Computed values

reaction CH3OH* → CH3* + OH* on Ir(111) precovered with 1.9 hfac per nm², 1.61 nm² cell, hfac: hexafluoroacetylacetonate by optB88-vdW//rev-vdW-DF2 (remark: the same calculation in rev-vdW-DF2 missed its lab check on clean surfaces' barriers; the clean surface's cell may differ in width) -> difference in gas-referenced transition-state energy between the covered and clean surfaces (covered − clean) -0.26 eV
CH3OH* → CH2OH* + H* on Ru(0001) already carrying 5.9 × 10¹⁴ C2H5/cm², slab cell with a surface area of 1.02 nm² by optB88-vdW//rev-vdW-DF2 (remark: the same calculation in rev-vdW-DF2 missed its lab check on clean surfaces' barriers; the barrier may be too high, as the path starts above the reactants' lowest state; it binds differently on the clean surface) -> difference in gas-referenced transition-state energy between the covered and clean surfaces (covered − clean) 0.87 eV
CH3CH(CH3)OH* → CH3CH(CH3)O* + H* on EtCp-precovered Rh(111) (1.9 EtCp/nm²), slab cell with a surface area of 1.57 nm² by rev-vdW-DF2 (remark: this method missed its lab check on clean surfaces' barriers; it binds differently on the clean surface; the clean surface's cell may differ in width) -> difference in gas-referenced transition-state energy between the covered and clean surfaces (covered − clean) -0.02 eV